wurtzite aluminum nitride (space group No. 186), Y atom occupying an Al lattice site neighboring a Zr atom occupying an Al lattice site, q = 0, S = 1/2, approximate Cs symmetry; r²SCAN on HSE06 geometries; net spin on all the Al atoms: 0.13 electrons; net spin on all the N atoms: 0.26 electrons; net spin on all the Y atoms: 0.10 electrons; net spin on all the Zr atoms: 0.52 electrons
clean wurtzite ZnO(10-10), Cl atom (in ClF2; bonded to 2 F, and to O of the surface) of reacted ClF3 (split into ClF2 (on O and Zn) and F (on Zn)), coverage = 0.75/nm2; PBEsol ΔSCF on r²SCAN+rVV10 geometries (remark: its lab check passed, but had no case like this; other products may be lower; less sure, as electrons probably drifted into a level that the hole pulls down; functionals disagree widely); core-level Cl 2p3/2 binding energy (from the vacuum level of the adsorbate-free surface, calibrated to one measured line): 208.20 eV
bixbyite indium oxide (space group No. 206), N atom occupying an O lattice site neighboring the H interstitial, N↑ − N↓ equivalent to 0 μB at q = +2 and 1 μB at q = +1, higher-lying local minimum at q = +2; HISS (remark: one charge is never the lowest (negative U)); mass-weighted displacement ΔQ between the charge states (+2/+1): 5.80 amu^½ Å; largest displacement of an atom between the charge states (+2/+1): 0.89 Å
gas-phase proton-transfer reaction SiCl$_3$CH$_3$ + HCl → SiCl$_4$ + CH$_4$; PBE0-D3(BJ)//ωB97X-D3(BJ); reaction enthalpy at 298 K: -68.4 kJ/mol
vapor-phase ligand metathesis of SnH$_2$(CH$_3$)$_2$ with BH$_3$ giving SnH$_3$(CH$_3$) and BH$_2$CH$_3$; transition-state theory with Eckart tunneling on CCSD(T)//ωB97X-D3(BJ) (remark: not checked against measurements; its basis overbinds saddles with such heavy atoms, so the barrier is probably too low); log10 of the rate constant in cm³ molecule⁻¹ s⁻¹ (100 °C, high-pressure limit): -18.3; log10 of the rate constant in cm³ molecule⁻¹ s⁻¹ (200 °C, high-pressure limit): -17.2; log10 of the rate constant in cm³ molecule⁻¹ s⁻¹ (300 °C, high-pressure limit): -16.5; log10 of the rate constant in cm³ molecule⁻¹ s⁻¹ (400 °C, high-pressure limit): -15.9
AlCl3/NiAl(110) adsorption system (Al/Ni-terminated, 3.2 CH2CHCH2/nm² preadsorbed), 0.94 nm² cell; rev-vdW-DF2; net Bader charge on the adsorbate: -0.22 e; work function change on adsorption: 1.08 eV; highest harmonic wavenumber of the adsorbate: 432 cm-1
bare Cu2O(111), surface O atom (bonded to Cu, and to C and Al of the adsorbate; 1.1 Å above the adsorbate-free surface's top heavy atom) beside reacted AlMe2(OiPr) (split into C4H10AlO (on Cu and O) and CH3 (on O)), coverage 0.81 per nm²; r²SCAN ΔSCF on r²SCAN+rVV10 geometries (remark: its lab check passed, but had no case like this; another termination may be more stable; the surface is metastable, as it has a lower form; includes a rearrangement of the slab; other products may be lower); core-level O 1s binding energy (from the vacuum level of the adsorbate-free surface, calibrated to one measured line): 537.10 eV; core-level O 1s binding-energy shift (relative to the substrate's own line): 1.37 eV; initial-state part of the O 1s shift (relative to the substrate's own line): -0.23 eV; final-state (screening) part of the O 1s shift (relative to the substrate's own line): 1.60 eV
O interstitial defect in the vicinity of the orthorhombic HfO$_2$(100)/a-SiO$_2$ interface, 0.1 Å into the orthorhombic HfO2 from interface 1, bonded to 4 Hf at charge +1, bonded to 3 Hf at charge -2; HISS (remark: one site in one model; the defect moves or rebonds away from this site; the same calculation in HSE06 missed its lab check); transition level above valence band of orthorhombic HfO2 (+1/0): 2.27 eV
zinc blende SiGe (space group No. 216), W atom occupying a Si lattice site, ordered alloy, lowest-energy configuration for each charge state; HSE06 (remark: the same atoms are lower as another defect; the spin is unsure; a charge isn't stable at this strain; not checked against measurements); change in formation energy at -2% biaxial strain in the (001) plane in the most favourable orientation (charge -1, Fermi level at the valence band top): -74 meV; change in formation energy at +2% biaxial strain in the (001) plane in the most favourable orientation (charge -1, Fermi level at the valence band top): -321 meV
solid Bi(C7H14NS2)3 (C7H14NS2 has SMILES CCCCN(CC)C(=S)[S-]), molecular solid, P-1, 2 f.u. per primitive cell; rev-vdW-DF2 (remark: this method missed its lab check on differences between like compounds); change in zero-point energy on sublimation: -4.6 kJ/mol
reaction TiCp2* → Ti(Cp)* + (Cp)* on N/Ti-terminated TiN(100); harmonic transition-state theory on rev-vdW-DF2 (remark: this method missed its lab check on barriers; the saddle has no imaginary mode on a rigid slab; DFT didn't follow the whole path); log10 of the forward rate constant in s⁻¹ (200 °C): 8.1; log10 of the forward rate constant in s⁻¹ (300 °C): 9.1; log10 of the forward rate constant in s⁻¹ (400 °C): 9.8; log10 of the backward rate constant in s⁻¹ (300 °C, per site at unit coverages): 10.4
Si(100)-(2×1), with one NH2 and one H on each dimer, and every NH2 on the same side of the row, band of the Hf-N stretch of N bonded to two C and Hf (mixed with the motion of the slab's own bonds; the lower in wavenumber of 2 such; one mode per cell) at the reacting site after the step N-H* + Hf(NEtMe)4 → N-Hf(NEtMe)3* + HNEtMe, 1.2 nm² cell; PBEsol (remark: not checked against measurements; the product may have lower forms; less sure, as it couples to atoms that were held); infrared intensity (per cell, field normal to the surface): 0.0 km/mol